Simulation summary

TaS₂ (tantalum(IV) sulfide), nanosheet, 2L, parallel orientation, S eclipsing S | PBE+D3(BJ) | DOS near E_F (about ±0.2 eV) 0.750 states/eV per atom | binding energy per unit area between the two layers 0.363 J m-2
In₂ScYN₄ (No. 8) | PBE | atomic volume 13.1 A^3/atom